Calculated properties

## rhombohedral PbNiH6 (space group #166), -2.4% biaxial strain parallel to (10-10)
TPSSh results
calculated smallest direct gap: 3.081 eV